Sc6Se2S3 [C2/m, no. 12] / r2SCAN / modulus of rigidity 44.7 GPa / Young's modulus of elasticity 114 GPa / transverse contraction ratio 0.28 / ρ 3.99 g/cm3 / bulk modulus of elasticity 86.4 GPa / elastic anisotropy index Aᵁ 0.95